Computed values

Q: What does HSE06 hybrid DFT give for ordered LiMg0.5Cd0.5Sb [P-4m2]?
A: The calculated bandgap is 1.6 eV.

Q: What does r²SCAN+rVV10, from the Fermi surface give for SrCu2Ga [R-3m]?
A: The mean plasma frequency is 5.81 eV.

Task: estimate the r²SCAN+rVV10 with independent particles and HSE06's gap, where absorption reaches 1 per μm result for K2BrClF2 [Cmcm] (gap: HSE06, wavelength: 532, thickness: 500) (remark: by direct transitions alone, 0.15 eV above the indirect gap).
Answer: absorption onset (α = 1 μm⁻¹) 4.70 eV

Task: estimate the r²SCAN+rVV10 result for barium hydroxychloride [P63mc].
Answer: total magnetic moment per atom 0.0 μB per atom

Q: What does G₀W₀@r²SCAN (with r²SCAN's spin-orbit coupling added) give for AlGeSe [R-3m]?
A: The calculated Eg^dir (G0W0+SOC) is 1.65 eV and the calculated minimum direct gap minus fundamental gap from G0W0 with spin-orbit coupling is 0.04 eV.

Q: What does r2SCAN meta-GGA give for antiperovskite Ni3CdC?
A: The total magnetic moment per atom is 0.0 μB per atom.

Task: estimate the r2SCAN meta-GGA result for Li7Cr2O6F3 [C2/m].
Answer: crystal density 3.42 g/cc, E_compound − E_competing phases 15 meV/atom and cohesive energy per atom 4.66 eV atom⁻¹

Q: What does r²SCAN+rVV10 give for SbCl4F [I-4]?
A: The volume per atom is 26 Å^3/atom.